Relaxed structures from a DFT study of S on C's site next to a vacancy of C in C (Fd-3m)

They can include metastable forms and reference structures, such as a clean host or a free molecule. Learned potentials proposed many of the starting structures, and made any amorphous part.

A periodic cell (C254S), relaxed in r2SCAN:
255
Lattice="-7.1201 7.1201 7.1201 7.1201 -7.1201 7.1201 7.1201 7.1201 -7.1201" pbc="T T T"
C 4.452 6.231 -4.452
C 7.121 3.558 -3.559
C 5.341 5.339 -3.563
C 3.564 7.123 -3.561
C 4.45 4.447 -2.674
C 8.007 4.447 -2.665
C 2.676 6.235 -2.672
C 6.231 6.228 -2.673
C 4.452 8.01 -2.671
C 2.669 9.792 -2.666
C 9.762 2.675 -2.627
C 7.114 1.778 -1.776
C 10.636 1.775 -1.753
C 5.338 3.555 -1.783
C 8.88 3.562 -1.759
C 3.561 5.335 -1.787
C 7.118 5.338 -1.782
C 1.781 7.123 -1.78
C 5.341 7.117 -1.785
C 3.561 8.9 -1.778
C 1.782 10.682 -1.772
C 6.226 0.888 -0.887
C 9.769 0.888 -0.87
C 4.446 2.667 -0.891
C 7.997 2.67 -0.878
C 2.669 4.447 -0.892
C 6.227 4.443 -0.894
C 0.891 6.234 -0.888
C 4.449 6.218 -0.902
C 2.672 8.005 -0.891
C 0.899 9.791 -0.88
C 7.116 0.001 0.002
C 10.674 0.003 0.002
C 1.769 1.779 -0.009
C 5.336 1.777 0.002
C 8.887 1.78 0.013
C 3.557 3.557 -0.002
C 7.112 3.558 0.005
C 1.777 5.336 -0.001
C 5.339 5.328 -0.012
C -0.002 7.123 0.002
C 3.557 7.1 -0.019
C 1.794 8.89 0.016
C 0.007 10.682 0.004
C 6.234 -0.889 0.893
C 9.792 -0.888 0.891
C 0.885 0.888 0.883
C 4.447 0.886 0.891
C 8.004 0.892 0.897
C 11.568 0.892 0.889
C 2.664 2.668 0.885
C 6.224 2.669 0.894
C 9.786 2.672 0.896
C 0.887 4.447 0.891
C 4.447 4.445 0.887
C 8.007 4.449 0.893
C -0.893 6.235 0.897
C 2.664 6.219 0.885
C 6.231 6.211 0.87
C 0.887 8.005 0.893
C 4.444 7.968 0.864
C -0.888 9.792 0.891
C 2.709 9.771 0.93
C 0.903 11.563 0.897
C 5.343 7.093 1.738
C 7.139 -1.761 1.778
C 10.682 -1.778 1.778
C 1.782 -0.008 1.779
C 5.339 -0.002 1.782
C 8.904 0.007 1.783
C 12.461 0.001 1.777
C -0.002 1.778 1.777
C 3.556 1.777 1.778
C 7.116 1.781 1.785
C 10.679 1.783 1.782
C 1.777 3.557 1.778
C 5.336 3.559 1.781
C 8.897 3.562 1.784
C -0.008 5.335 1.783
C 3.555 5.335 1.777
C 7.116 5.339 1.776
C -1.782 7.124 1.785
C 1.759 7.1 1.778
C 3.576 8.782 1.797
C 0.001 8.9 1.782
C -1.778 10.683 1.778
C 1.805 10.662 1.799
C 0.007 12.457 1.779
C 9.794 -2.667 2.669
C 6.271 -2.643 2.666
C 0.899 -0.9 2.67
C 4.455 -0.895 2.676
C 8.021 -0.878 2.671
C -0.889 0.887 2.667
C 2.669 0.886 2.668
C 6.228 0.891 2.673
C 9.792 0.895 2.671
C -2.672 2.671 2.671
C 0.888 2.667 2.668
C 4.448 2.669 2.669
C 8.008 2.673 2.674
C -0.896 4.447 2.671
C 2.666 4.445 2.669
C 6.227 4.452 2.67
C -2.674 6.231 2.674
C 0.877 6.218 2.671
C 4.445 6.225 2.666
C -0.893 8.011 2.673
C 2.642 7.968 2.666
C -2.67 9.791 2.669
C 0.893 9.784 2.676
C -0.888 11.57 2.668
C 7.146 -3.518 3.565
C 1.794 -1.795 3.57
C 5.343 -1.775 3.565
C 8.911 -1.768 3.56
C 0.004 -0.005 3.558
C 3.561 -0.002 3.561
C 7.122 0.005 3.562
C -1.78 1.779 3.56
C 1.78 1.777 3.557
C 5.34 1.781 3.562
C 8.9 1.783 3.563
C -3.564 3.563 3.564
C -0.005 3.555 3.56
C 3.559 3.559 3.558
C 7.118 3.564 3.563
C -1.785 5.339 3.563
C 1.767 5.328 3.56
C 5.333 5.345 3.555
C -0.006 7.117 3.562
C 3.516 7.093 3.565
C -1.782 8.899 3.562
C 1.774 8.896 3.565
C 3.576 -3.577 3.679
C 9.787 -4.45 4.448
C 6.212 -4.332 4.434
C 0.891 0.888 4.447
C -0.892 2.667 4.449
C 2.672 2.669 4.446
C 0.884 4.443 4.448
C 4.448 4.452 4.448
C 6.211 6.256 4.432
C 4.331 8.027 4.434
C 4.444 -2.643 4.493
C 8.028 -2.65 4.453
C 2.672 -0.889 4.455
C 6.233 -0.884 4.454
C 4.452 0.891 4.45
C 8.011 0.893 4.453
C 6.232 2.673 4.453
C -2.673 4.45 4.454
C 8.005 4.458 4.452
C -0.895 6.228 4.453
C 2.649 6.211 4.453
C -2.674 8.007 4.453
C 0.883 8.006 4.454
C -0.893 9.787 4.45
C 8.9 -3.555 5.338
C 7.124 -1.769 5.346
C 1.781 0.001 5.338
C 5.341 0.005 5.344
C 0.002 1.778 5.335
C 3.563 1.781 5.337
C 7.124 1.782 5.346
C -1.781 3.558 5.342
C 1.784 3.558 5.334
C 5.341 3.564 5.34
C -3.563 5.337 5.348
C -0.004 5.338 5.34
C 3.554 5.339 5.338
C 7.112 5.354 5.334
C -1.783 7.115 5.346
C 1.768 7.115 5.346
C 5.32 7.16 5.301
C -3.565 8.898 5.34
C 5.344 -3.518 5.367
C 3.557 -1.761 5.361
C 4.445 -4.446 6.236
C 7.994 -4.44 6.215
C 2.664 -2.665 6.241
C 6.231 -2.65 6.25
C 0.891 -0.892 6.226
C 4.449 -0.878 6.242
C -0.887 0.886 6.225
C 2.676 0.892 6.226
C 6.231 0.893 6.233
C -2.665 2.664 6.235
C 0.901 2.67 6.218
C 4.452 2.673 6.229
C -4.444 4.443 6.245
C -0.886 4.447 6.229
C 2.671 4.449 6.228
C 6.231 4.458 6.227
C -2.672 6.22 6.24
C 0.884 6.228 6.232
C 4.439 6.245 6.215
C -4.459 8.008 6.227
C 5.333 -5.334 7.116
C 3.555 -3.556 7.126
C 7.116 -3.555 7.122
C 1.777 -1.778 7.125
C 5.339 -1.768 7.133
C 0.004 -0.005 7.11
C 3.561 0.007 7.125
C -1.777 1.776 7.115
C 1.791 1.78 7.109
C 5.341 1.783 7.122
C -3.543 3.542 7.147
C 0.019 3.562 7.101
C 3.562 3.562 7.118
C -5.337 5.336 7.125
C -1.772 5.325 7.136
C 1.783 5.342 7.119
C 5.34 5.35 7.111
C -3.563 7.112 7.124
C 6.227 -4.45 8.009
C 4.447 -2.667 8.016
C 2.669 -0.888 8.013
C 0.908 0.888 7.99
C 4.45 0.895 8.014
C -0.849 2.675 7.984
C 2.674 2.672 8.007
C 0.899 4.455 8.005
C 4.451 4.455 8.005
C -4.444 6.216 8.017
C 6.231 6.234 8.003
C -2.652 4.41 8.05
C 5.336 -3.56 8.902
C 3.557 -1.778 8.904
C 1.78 0.003 8.896
C 0.026 1.775 8.858
C 3.56 1.783 8.901
C -1.663 3.543 8.917
C 1.784 3.564 8.897
C -3.543 5.314 8.919
C -0.908 0.907 9.672
C 2.664 -2.665 9.793
C 0.874 -0.875 9.781
C 2.667 0.892 9.79
C 0.894 2.674 9.786
C -4.412 4.41 9.809
S -2.226 2.225 10.236
C 1.769 -1.77 10.681
C -0.041 0.04 10.662
C 3.555 0.001 10.683
C 1.774 1.786 10.675
C 3.56 3.56 10.678
C 2.661 -0.886 11.572
C 0.863 0.908 11.552
C -0.041 1.799 12.421
C 1.765 0.007 12.454
C 0.885 -0.886 13.346
C -0.91 0.908 13.324
C -0.008 0.007 14.226

A periodic cell (C254S, charge -1, net moment 1 μB), relaxed in r2SCAN:
255
Lattice="-7.1201 7.1201 7.1201 7.1201 -7.1201 7.1201 7.1201 7.1201 -7.1201" pbc="T T T"
C 4.452 6.231 -4.452
C 7.12 3.558 -3.559
C 5.341 5.339 -3.562
C 3.563 7.123 -3.56
C 4.449 4.447 -2.674
C 8.007 4.449 -2.666
C 2.675 6.234 -2.672
C 6.23 6.229 -2.672
C 4.451 8.011 -2.671
C 2.669 9.792 -2.667
C 9.766 2.677 -2.636
C 7.115 1.779 -1.777
C 10.645 1.773 -1.757
C 1.781 3.564 -1.781
C 5.338 3.556 -1.783
C 8.881 3.56 -1.762
C 3.561 5.336 -1.786
C 7.118 5.338 -1.782
C 1.781 7.122 -1.781
C 5.34 7.117 -1.784
C 3.561 8.9 -1.778
C 1.781 10.681 -1.774
C 6.226 0.889 -0.888
C 9.771 0.89 -0.871
C 4.447 2.667 -0.891
C 7.997 2.671 -0.878
C 2.67 4.448 -0.891
C 6.226 4.444 -0.894
C 0.89 6.233 -0.888
C 4.448 6.219 -0.901
C 2.67 8.006 -0.892
C 0.893 9.79 -0.885
C 7.117 0.001 0.002
C 10.675 0.001 0.003
C 1.774 1.78 -0.004
C 5.336 1.778 0.002
C 8.888 1.78 0.012
C -0.002 3.564 0.003
C 3.558 3.557 -0.001
C 7.112 3.558 0.005
C 1.778 5.337 -0.001
C 5.339 5.329 -0.011
C -0.002 7.122 0.002
C 3.559 7.102 -0.018
C 1.786 8.896 0.007
C 0.005 10.681 0.003
C 6.233 -0.888 0.892
C 9.791 -0.888 0.891
C 0.887 0.889 0.885
C 4.447 0.887 0.891
C 8.004 0.892 0.897
C 11.569 0.892 0.889
C 2.666 2.668 0.888
C 6.225 2.669 0.894
C 9.786 2.672 0.895
C 0.887 4.448 0.891
C 4.447 4.446 0.888
C 8.007 4.449 0.893
C -0.894 6.234 0.897
C 2.665 6.222 0.886
C 6.229 6.212 0.872
C 0.887 8.006 0.892
C 4.442 7.976 0.868
C -0.888 9.792 0.891
C 2.696 9.768 0.918
C 0.901 11.564 0.897
C 5.346 7.098 1.747
C 7.137 -1.762 1.781
C 10.682 -1.779 1.779
C 1.781 -0.006 1.779
C 5.339 -0.001 1.782
C 8.903 0.006 1.783
C 12.461 0.001 1.778
C -0.002 1.778 1.778
C 3.558 1.778 1.779
C 7.115 1.781 1.785
C 10.68 1.782 1.782
C 1.778 3.557 1.779
C 5.337 3.559 1.781
C 8.898 3.561 1.783
C -0.008 5.336 1.783
C 3.556 5.336 1.778
C 7.118 5.338 1.777
C -1.782 7.123 1.785
C 1.761 7.102 1.781
C 3.549 8.802 1.771
C 0 8.9 1.782
C -1.779 10.681 1.779
C 1.799 10.666 1.795
C 0.005 12.458 1.779
C 9.793 -2.667 2.669
C 6.263 -2.647 2.663
C 0.893 -0.895 2.671
C 4.453 -0.894 2.675
C 8.02 -0.878 2.67
C -0.89 0.889 2.668
C 2.669 0.887 2.669
C 6.228 0.891 2.673
C 9.792 0.894 2.671
C -2.672 2.671 2.671
C 0.888 2.667 2.668
C 4.448 2.669 2.67
C 8.008 2.672 2.673
C -0.896 4.447 2.671
C 2.666 4.446 2.669
C 6.227 4.452 2.67
C -2.673 6.231 2.673
C 0.877 6.219 2.67
C 4.445 6.227 2.667
C -0.892 8.011 2.673
C 2.646 7.976 2.663
C -2.671 9.791 2.67
C 0.893 9.786 2.675
C -0.888 11.57 2.669
C 7.141 -3.526 3.568
C 1.786 -1.787 3.565
C 5.342 -1.777 3.564
C 8.91 -1.769 3.561
C 0.001 -0.002 3.558
C 3.561 -0.002 3.561
C 7.122 0.004 3.562
C -1.781 1.779 3.56
C 1.78 1.778 3.558
C 5.34 1.781 3.561
C 8.9 1.783 3.563
C -3.562 3.561 3.563
C -0.005 3.556 3.56
C 3.56 3.559 3.558
C 7.118 3.563 3.562
C -1.784 5.339 3.563
C 1.767 5.329 3.561
C 5.335 5.344 3.556
C -0.005 7.117 3.562
C 3.525 7.098 3.568
C -1.782 8.899 3.561
C 1.776 8.897 3.564
C 3.549 -3.55 3.658
C 9.787 -4.45 4.449
C 0.89 0.889 4.448
C 4.451 0.891 4.45
C -0.892 2.668 4.449
C 2.672 2.669 4.446
C 0.884 4.444 4.448
C 4.449 4.452 4.449
C 6.215 6.251 4.436
C -0.892 9.788 4.45
C 6.238 -4.352 4.46
C 8.027 -2.652 4.45
C 4.442 -2.647 4.484
C 2.67 -0.888 4.454
C 6.231 -0.886 4.453
C 8.01 0.893 4.451
C 6.23 2.672 4.452
C -2.673 4.449 4.453
C 8.007 4.456 4.452
C -0.894 6.229 4.451
C 2.651 6.212 4.45
C -2.673 8.009 4.452
C 0.885 8.008 4.453
C 4.351 8.001 4.46
C 7.123 -1.772 5.345
C 1.781 0.001 5.338
C 5.34 0.004 5.343
C 0.002 1.779 5.336
C 3.563 1.781 5.337
C 7.121 1.782 5.343
C -1.781 3.558 5.342
C 1.783 3.558 5.334
C 5.341 3.563 5.34
C -3.563 5.338 5.346
C -0.004 5.338 5.34
C 3.555 5.338 5.339
C 7.113 5.352 5.334
C -1.784 7.118 5.343
C 1.77 7.116 5.345
C 5.317 7.147 5.313
C -3.564 8.898 5.34
C 5.346 -3.526 5.363
C 3.559 -1.762 5.359
C 4.445 -4.447 6.233
C 8.002 -4.446 6.224
C 2.665 -2.666 6.239
C 6.229 -2.652 6.249
C 0.89 -0.891 6.227
C 4.448 -0.878 6.242
C -0.889 0.888 6.226
C 2.675 0.892 6.226
C 6.23 0.893 6.232
C -2.667 2.666 6.235
C 0.9 2.671 6.219
C 4.452 2.672 6.229
C -4.445 4.444 6.242
C -0.887 4.449 6.228
C 2.671 4.449 6.229
C 6.23 4.456 6.228
C -2.671 6.226 6.235
C 0.885 6.229 6.232
C 4.444 6.237 6.224
C -4.457 8.009 6.228
C 5.335 -5.336 7.116
C 3.556 -3.558 7.125
C 1.778 -1.779 7.124
C 5.339 -1.769 7.132
C 0.003 -0.004 7.112
C 3.561 0.006 7.125
C -1.778 1.777 7.118
C 1.79 1.78 7.109
C 5.341 1.783 7.122
C -3.547 3.546 7.141
C 0.017 3.56 7.102
C 3.562 3.561 7.119
C -5.338 5.337 7.124
C -1.777 5.333 7.127
C 1.782 5.341 7.119
C 5.339 5.345 7.116
C -3.563 7.114 7.123
C 6.227 -4.45 8.009
C 4.447 -2.667 8.015
C 2.67 -0.888 8.013
C 0.907 0.89 7.993
C 4.449 0.894 8.014
C -0.858 2.677 7.988
C 2.673 2.672 8.008
C -2.649 4.423 8.038
C 0.897 4.454 8.006
C 4.451 4.452 8.008
C -4.445 6.218 8.017
C 6.23 6.232 8.005
C 5.337 -3.561 8.902
C 3.558 -1.779 8.903
C 1.781 0.001 8.897
C 0.021 1.773 8.867
C 3.56 1.782 8.901
C -1.683 3.57 8.891
C 1.783 3.562 8.898
C -3.547 5.319 8.915
C -0.882 0.88 9.693
C 2.666 -2.668 9.793
C 0.882 -0.883 9.786
C 2.667 0.892 9.79
C 0.892 2.674 9.787
C -4.424 4.423 9.812
S -2.226 2.225 10.236
C 1.774 -1.776 10.68
C -0.028 0.027 10.659
C 3.556 0.001 10.682
C 1.774 1.784 10.676
C 3.56 3.559 10.678
C 2.663 -0.888 11.572
C 0.868 0.904 11.556
C -0.028 1.802 12.433
C 1.767 0.006 12.454
C 0.885 -0.887 13.347
C -0.905 0.904 13.33
C -0.007 0.006 14.229

A periodic cell (C254S, charge -2), relaxed in r2SCAN:
255
Lattice="-7.1201 7.1201 7.1201 7.1201 -7.1201 7.1201 7.1201 7.1201 -7.1201" pbc="T T T"
C 7.122 5.339 -5.341
C 6.231 4.449 -4.451
C 4.451 6.231 -4.451
C 7.12 3.559 -3.56
C 5.34 5.339 -3.562
C 3.563 7.123 -3.56
C 4.449 4.447 -2.674
C 8.006 4.45 -2.667
C 2.675 6.234 -2.672
C 6.229 6.23 -2.672
C 4.451 8.011 -2.67
C 2.67 9.791 -2.667
C 9.771 2.68 -2.646
C 3.557 1.779 -1.78
C 7.116 1.779 -1.778
C 10.656 1.77 -1.762
C 1.782 3.563 -1.78
C 5.339 3.556 -1.783
C 8.883 3.557 -1.764
C 3.562 5.336 -1.786
C 7.118 5.339 -1.782
C 1.78 7.122 -1.781
C 5.34 7.118 -1.783
C 3.56 8.9 -1.778
C 1.78 10.681 -1.776
C 2.665 0.889 -0.89
C 6.227 0.89 -0.889
C 9.774 0.893 -0.873
C 0.89 2.67 -0.888
C 4.447 2.668 -0.891
C 7.998 2.671 -0.879
C 2.67 4.448 -0.891
C 6.226 4.444 -0.894
C 0.889 6.232 -0.889
C 4.448 6.22 -0.9
C 2.669 8.007 -0.893
C 7.117 0.001 0.002
C 10.676 0 0.003
C 1.78 1.782 0.001
C 5.337 1.779 0.001
C 8.888 1.779 0.011
C -0.001 3.563 0.003
C 3.559 3.558 0
C 7.113 3.557 0.004
C 1.778 5.338 0
C 5.34 5.329 -0.01
C -0.002 7.122 0.002
C 3.562 7.105 -0.016
C 1.778 8.9 -0.001
C 0.002 10.681 0.001
C 6.232 -0.887 0.89
C 9.791 -0.888 0.892
C 0.888 0.889 0.887
C 4.448 0.888 0.891
C 8.005 0.893 0.896
C 11.569 0.891 0.889
C 2.67 2.667 0.891
C 6.225 2.67 0.894
C 9.787 2.671 0.894
C 0.887 4.448 0.892
C 4.448 4.447 0.888
C 8.007 4.449 0.893
C -0.894 6.234 0.896
C 2.666 6.224 0.887
C 6.226 6.214 0.875
C 0.886 8.007 0.89
C 4.439 7.987 0.873
C -0.889 9.791 0.891
C 2.684 9.767 0.906
C 0.898 11.565 0.896
C 3.526 8.823 1.748
C 7.134 -1.764 1.783
C 10.681 -1.78 1.781
C 1.78 -0.003 1.779
C 5.339 -0.001 1.782
C 8.903 0.006 1.783
C 12.46 0.001 1.778
C -0.002 1.779 1.778
C 3.559 1.779 1.781
C 7.115 1.78 1.785
C 10.68 1.782 1.781
C 1.779 3.558 1.781
C 5.337 3.559 1.782
C 8.899 3.56 1.782
C -0.007 5.336 1.783
C 3.558 5.337 1.779
C 7.119 5.337 1.778
C -1.781 7.123 1.785
C 1.763 7.105 1.783
C 5.349 7.103 1.757
C 0 8.9 1.782
C -1.78 10.68 1.781
C 1.794 10.67 1.791
C 2.684 -2.685 2.694
C 6.252 -2.653 2.66
C 9.792 -2.668 2.669
C 0.888 -0.889 2.672
C 4.452 -0.894 2.673
C 8.019 -0.879 2.669
C -0.892 0.89 2.669
C 2.67 0.888 2.669
C 6.228 0.891 2.672
C 9.792 0.894 2.671
C -2.671 2.67 2.671
C 0.888 2.668 2.669
C 4.449 2.669 2.67
C 8.008 2.671 2.673
C -0.895 4.447 2.671
C 2.667 4.447 2.669
C 6.228 4.451 2.671
C -2.673 6.231 2.673
C 0.878 6.22 2.669
C 4.446 6.23 2.668
C -0.892 8.011 2.672
C 2.651 7.987 2.66
C -2.671 9.79 2.67
C 0.893 9.787 2.673
C 3.526 -3.528 3.638
C 7.136 -3.537 3.571
C 1.778 -1.779 3.56
C 5.341 -1.78 3.563
C 8.91 -1.769 3.561
C -0.002 0.001 3.558
C 3.56 -0.001 3.56
C 7.121 0.003 3.562
C -1.781 1.78 3.56
C 1.78 1.779 3.558
C 5.339 1.781 3.561
C 8.9 1.782 3.562
C -3.561 3.56 3.562
C -0.005 3.556 3.56
C 3.56 3.559 3.559
C 7.118 3.562 3.561
C -1.783 5.339 3.562
C 1.768 5.329 3.561
C 5.336 5.344 3.558
C -0.004 7.118 3.562
C 3.535 7.103 3.571
C -1.782 8.9 3.561
C 1.779 8.898 3.563
C 9.788 -4.45 4.449
C 8.025 -2.655 4.448
C 0.889 0.89 4.448
C 4.451 0.891 4.449
C -0.892 2.668 4.45
C 2.672 2.67 4.446
C 0.885 4.444 4.448
C 4.449 4.451 4.449
C 2.654 6.214 4.448
C 6.219 6.245 4.44
C -0.892 9.788 4.449
C 6.262 -4.372 4.483
C 4.439 -2.653 4.474
C 2.669 -0.887 4.453
C 6.23 -0.887 4.451
C 8.009 0.892 4.45
C 6.229 2.671 4.45
C -2.672 4.449 4.453
C 8.008 4.454 4.451
C -0.893 6.23 4.45
C -2.672 8.01 4.45
C 0.886 8.009 4.451
C 4.371 7.977 4.483
C 7.103 -5.316 5.325
C 7.122 -1.774 5.343
C 1.78 0.001 5.338
C 5.34 0.003 5.342
C 0.001 1.779 5.337
C 3.563 1.78 5.337
C 7.118 1.783 5.34
C -1.781 3.559 5.342
C 1.783 3.557 5.335
C 5.34 3.562 5.34
C -3.562 5.339 5.344
C -0.003 5.339 5.339
C 3.556 5.337 5.34
C 7.114 5.349 5.335
C -1.784 7.121 5.34
C 1.773 7.117 5.343
C 5.315 7.136 5.325
C 5.349 -3.537 5.358
C 3.562 -1.764 5.356
C 4.446 -4.448 6.23
C 2.666 -2.667 6.237
C 6.226 -2.655 6.247
C 0.889 -0.891 6.228
C 4.448 -0.879 6.241
C -0.89 0.889 6.228
C 2.675 0.893 6.226
C 6.229 0.892 6.231
C -2.668 2.667 6.235
C 0.899 2.671 6.22
C 4.451 2.671 6.23
C 8.008 2.668 6.229
C -4.446 4.445 6.24
C 2.671 4.449 6.229
C -0.888 4.45 6.227
C 6.23 4.454 6.23
C -2.67 6.231 6.23
C 0.886 6.23 6.231
C 4.449 6.229 6.232
C 5.336 -5.337 7.116
C 3.558 -3.559 7.123
C 1.778 -1.78 7.123
C 5.34 -1.769 7.131
C 0.002 -0.003 7.114
C 3.562 0.006 7.125
C -1.779 1.777 7.121
C 1.79 1.779 7.11
C 5.34 1.782 7.121
C -3.551 3.55 7.136
C 0.014 3.557 7.104
C 3.561 3.56 7.12
C -5.339 5.337 7.123
C -1.781 5.341 7.119
C 1.781 5.341 7.12
C 5.337 5.339 7.121
C -3.562 7.117 7.121
C 6.228 -4.45 8.009
C 4.448 -2.668 8.014
C 2.67 -0.888 8.013
C 0.905 0.893 7.995
C 4.449 0.894 8.014
C -0.868 2.68 7.993
C 2.672 2.671 8.008
C -2.648 4.435 8.026
C 4.451 4.449 8.011
C 0.895 4.453 8.007
C -4.446 6.221 8.016
C 6.23 6.231 8.007
C 5.337 -3.561 8.901
C 3.559 -1.78 8.902
C 1.782 0 8.898
C 0.016 1.77 8.877
C 3.56 1.782 8.902
C -1.704 3.593 8.868
C 1.782 3.561 8.899
C -3.551 5.325 8.911
C -0.859 0.857 9.713
C 2.67 -2.671 9.793
C 0.89 -0.891 9.791
C 2.668 0.891 9.791
C 0.889 2.673 9.788
S -2.227 2.225 10.235
C 1.78 -1.781 10.679
C -0.017 0.015 10.657
C 3.557 0.001 10.681
C 1.775 1.783 10.678
C 3.56 3.559 10.679
C 2.665 -0.889 11.571
C 0.874 0.9 11.56
C 1.769 0.005 12.455
C 0.886 -0.887 13.348
C -0.901 0.9 13.335
C -0.006 0.005 14.231
